Computed values

crystal, symmetry, observed, theory, modulus of rigidity [GPa], Young's modulus (Y) [GPa]
B2 YCd, Pm-3m, -, r2SCAN, 32, 82
Ca₂BiScO₆, P2₁/c, -, r2SCAN, 80, 204
LaCuGa₃, P4/nmm, -, r2SCAN, 35, 92
ZrAuGa₂, P4/mmm, -, r2SCAN, 53, 140
CuHgInTe3, Cc, -, r²SCAN+rVV10, 18, 49
tau-Hf₂Ni₂₁B₆, -, -, r2SCAN, 95, 252
TmRuSn2, Cmcm, -, r2SCAN, 45, 119
Y₄BiTe₃, I4/mmm, -, PBEsol, 29, 76
Y₂SbSe, Pmmn, -, r2SCAN, 43, 108
Sc₂MgGa₂, P4/mbm, -, r2SCAN, 50, 122
Ba₅Al₂Sb₆, Pbam, -, r²SCAN+rVV10, 22, 55
HP-bismuth(III) oxide, -, "Bi2O3 (β (tetragonal)): Young's modulus 90 GPa (490 nm film on fused quartz, (021) oriented, nanoindentation)", r²SCAN+rVV10, 38, 91
ordered Rb₀.₇₅Na₀.₂₅Pb, Cmcm, -, r2SCAN, 6, 16
AuZn₁₅Sn₁₆Sb₃₂, P4̄, -, PBEsol, 22, 56
MnCo₂Al₄, I4/mmm, -, r2SCAN, 89, 217
TcGa31Sb8As24, R3m, -, r²SCAN+rVV10, 43, 106